At the r2SCAN meta-GGA level, neutral Va$_{\mathrm{Mg}}$ in Mg$_2$O$_3$V (Immm) (48-atom supercell) (remark: doubtful: the moment doesn't fit the electron count, so bands are partly filled on this k-mesh) shows a net spin moment of the cell of 0.533 μB and a largest spin moment on one atom of 2.280 μB. According to DFT-LDA, neutral v$_{\mathrm{I}}$ in HINa$_2$S (P2$_1$/m) (40-atom supercell) (remark: doubtful: the moment doesn't fit the electron count, so bands are partly filled on this k-mesh) has a net spin moment of the cell of 0.887 μB and a largest spin moment on one atom of 0.012 μB. According to DFT (PBEsol), Na substituting for Mg in Mg6MnO8 (Fm-3m) (16.7% Na) has a net spin moment of the cell of 2 μB and a largest spin moment on one atom of 1.872 μB. According to DFT (PBEsol), In substituting for Pb in MgPbF6 (R-3) (1 in 4) has a net spin moment of the cell of 1 μB and a largest spin moment on one atom of 0.130 μB. At the TM level, a neutral H vacancy in LiH2SeI (Pmma) (40-atom cell) shows a net spin moment of the cell of 1 μB and a largest spin moment on one atom of 0.355 μB. According to DFT (PBEsol), Mn$_{\mathrm{W}}$ in tetragonal BaO$_4$W (1/4 substitution) has a net spin moment of the cell of 1 μB and a largest spin moment on one atom of 0.721 μB. According to r2SCAN meta-GGA, neutral v$_{\mathrm{Ni}}$ in FHNiO (R3m) (28-atom supercell) has a net spin moment of the cell of 14 μB and a largest spin moment on one atom of 1.841 μB. According to mTASK, N$_{\mathrm{O}}$ in Cl$_4$O$_2$PuRb$_2$ (C2/m) (with 25% nitrogen) has a net spin moment of the cell of 4.997 μB and a largest spin moment on one atom of 3.539 μB. According to HSE06 hybrid DFT, Ge$_{\mathrm{Mn}}$ (5-fold site) in Mn$_3$N$_2$ (P4/mmm) (1/24 substitution) has a net spin moment of the cell of 3.741 μB and a largest spin moment on one atom of 4.034 μB. According to DFT-LDA, neutral v$_{\mathrm{P}}$ (next to 1 Al and 3 In) in AlGa$_3$In$_4$P$_8$ (Cm) (32-atom supercell) (remark: doubtful: the moment doesn't fit the electron count, so bands are partly filled on this k-mesh) has a net spin moment of the cell of 0.540 μB and a largest spin moment on one atom of 0.114 μB. At the DFT-LDA level, neutral v$_{\mathrm{Br}}$ in a sheet of BrOSc (24-atom supercell) shows a net spin moment of the cell of 1 μB and a largest spin moment on one atom of 0.427 μB. According to r2SCAN meta-GGA, C$_{\mathrm{N}}$ (next to 4 Sc and 2 Y) in N$_3$Sc$_2$Y (Pmmn) (with 8.33% carbon) (remark: doubtful: the moment doesn't fit the electron count, so bands are partly filled on this k-mesh) has a net spin moment of the cell of 0.529 μB and a largest spin moment on one atom of 0.247 μB. At the r2SCAN meta-GGA level, Re substituting for Ta (3-fold site) in Ba5Ta4O15 (P-3m1) (1 in 4) shows a net spin moment of the cell of 2 μB. At the r2SCAN meta-GGA level, Nb$_{\mathrm{Si}}$ in O$_4$SiZn$_2$-V (Imma) (1/4 substitution) shows a net spin moment of the cell of 0.969 μB and a largest spin moment on one atom of 0.681 μB. According to PBEsol+D3(BJ), Cu$_{\mathrm{Mg}}$ in Mg$_2$N$_2$Sr (P4mm) (with 12.5% copper) has a net spin moment of the cell of 0.909 μB and a largest spin moment on one atom of 0.222 μB. According to TASK, Mn$_{\mathrm{Rh}}$ in O$_6$RhSr$_3$Y (R$\bar{3}$c) (1/4 substitution) has a net spin moment of the cell of 4 μB and a largest spin moment on one atom of 3.804 μB. According to r²SCAN+D3(BJ)-ATM, Cu substituting for Mg in MgCdZn2Se4 (I-42m) (1 in 5) has a net spin moment of the cell of 1 μB and a largest spin moment on one atom of 0.318 μB. According to DFT-LDA, Br substituting for O (site 4 of 4) in C2HO2 (P21/m) (1 in 16) has a net spin moment of the cell of 1 μB and a largest spin moment on one atom of 0.166 μB. At the DFT-LDA level, Cl substituting for F in MnTiF6 (Fm-3m) (1 in 24) shows a net spin moment of the cell of 20 μB and a largest spin moment on one atom of 4.522 μB. At the r²SCAN+rVV10 level, neutral F$_{\mathrm{i}}$ in CrF$_5$Sr (C2/c) (28-atom supercell) shows a net spin moment of the cell of 11 μB and a largest spin moment on one atom of 2.483 μB. According to r²SCAN+rVV10, Re substituting for Ta (site 2 of 2) in SrTa2V2O11 (Cm) (1 in 4) has a net spin moment of the cell of 2 μB and a largest spin moment on one atom of 0.883 μB. At the r2SCAN meta-GGA level, Al$_{\mathrm{Ge}}$ in stannite-type CoCu$_2$GeS$_4$ (1/4 substitution) (remark: not the ground state; doubtful: the moment doesn't fit the electron count, so bands are partly filled on this k-mesh) shows a net spin moment of the cell of 11.89 μB and a largest spin moment on one atom of 2.333 μB. At the rSCAN level, Rh substituting for Ge in β-Ge3N4 (P63/m) (1 in 18) shows a net spin moment of the cell of 1 μB and a largest spin moment on one atom of 0.561 μB. According to DFT (PBEsol), a neutral As vacancy in a sheet of Sb3AsS6 (40-atom cell) (remark: doubtful) has a net spin moment of the cell of 0.428 μB and a largest spin moment on one atom of 0.031 μB. According to r2SCAN meta-GGA, Te$_{\mathrm{Br}}$ in Br$_4$CuGa (I$\bar{4}$) (1/20 substitution) has a net spin moment of the cell of 1 μB. At the DFT (PBEsol) level, Si$_{\mathrm{As}}$ (4-fold site) in AlAs$_4$Ca$_3$Na$_3$ (P6$_3$mc) (1/16 substitution) (remark: doubtful: the moment doesn't fit the electron count, so bands are partly filled on this k-mesh) shows a net spin moment of the cell of 0.889 μB and a largest spin moment on one atom of 0.198 μB. According to MS0, Hf$_{\mathrm{Ca}}$ in scheelite-type CaMoO$_4$ (I4$_1$/a) (1/4 substitution) (remark: doubtful: the moment doesn't fit the electron count, so bands are partly filled on this k-mesh) has a net spin moment of the cell of 0.988 μB and a largest spin moment on one atom of 0.723 μB. According to HISS, the neutral vanadium self-interstitial in Ba$_3$Hf$_2$O$_9$V (P$\bar{3}$m1) (30-atom supercell) has a net spin moment of the cell of 7 μB and a largest spin moment on one atom of 2.153 μB. At the r2SCAN meta-GGA level, a neutral P vacancy (site 2 of 3) in In8P3As5 (R3m) (48-atom cell) (remark: doubtful) shows a net spin moment of the cell of 0.333 μB and a largest spin moment on one atom of 0.037 μB. At the r2SCAN meta-GGA level, H substituting for O (site 3 of 4) in NbVO5 (Pnma) (1 in 20) (remark: doubtful: the moment doesn't fit the electron count, so bands are partly filled on this k-mesh) shows a net spin moment of the cell of 0.833 μB and a largest spin moment on one atom of 0.130 μB. According to r2SCAN meta-GGA, Sb$_{\mathrm{Se}}$ in Cd$_3$SeTe$_2$ (Cc) (1/6 substitution) (remark: doubtful: the moment doesn't fit the electron count, so bands are partly filled on this k-mesh) has a net spin moment of the cell of 0.782 μB and a largest spin moment on one atom of 0.187 μB. According to DFT-LDA, Ge$_{\mathrm{P}}$ in BrI$_2$PZn$_3$ (Pm) (1/4 substitution) (remark: doubtful) has a net spin moment of the cell of 0.304 μB and a largest spin moment on one atom of 0.104 μB.